DFT results

formula & space group & method & result & measured \\
\hline
SiBCP & R3m & r2SCAN+rVV10 & crystallographic density Dx 3.03 g cm⁻³; energy relative to competing phases 118 meV atom⁻¹; cohesive energy 5.89 eV atom⁻¹ & - \\
Rb3LiSi4 & P213 & r2SCAN+rVV10 & formation enthalpy -0.12 eV atom⁻¹ & - \\
CoIr2 & P-3m1 & r²SCAN & bulk modulus B 312 GPa & - \\
VMo2CrAl6Si2 & P1 & r²SCAN & largest local moment 2.77 μ_B; magnetization 0.00 T; magnitude of the spin polarization at the Fermi level 0.00 % & - \\
columbite-type NiV2O6 & Pbcn & r2SCAN+U & shear modulus G 75 GPa; Young's modulus 196 GPa & - \\
VAs & P63/mmc & r2SCAN+rVV10 & bulk modulus B 112 GPa & - \\
Ba2La5As2Se3S2 & I4/mmm & PBEsol & crystallographic density Dx 5.88 g cm⁻³; energy relative to competing phases 45 meV atom⁻¹; density of states at the Fermi energy 0.34 per eV per atom & - \\
Ga10Se13 & R3 & derived from HSE06, and from the study of doping limits (r2SCAN+rVV10, against HSE06's band edges) & doping-limit window width 0.67 eV & - \\
PbMgTeO6 & P321 & r²SCAN & bulk modulus B 130 GPa & - \\
pyrolusite (MnO2) & - & r2SCAN+U & formation enthalpy -1.84 eV atom⁻¹ & formation enthalpy = -520.9 kJ/mol, or -1.8 eV/atom (pyrolusite, 298 K) \\
BaCaSiO4(001) surface & Pnma & r²SCAN & ionization potential 4.76 eV & - \\
YNi2Si2 & I4/mmm & r²SCAN & crystallographic density Dx 5.89 g cm⁻³; energy relative to competing phases -60 meV atom⁻¹; cohesive energy 5.43 eV atom⁻¹; density of states at the Fermi energy 0.58 per eV per atom & - \\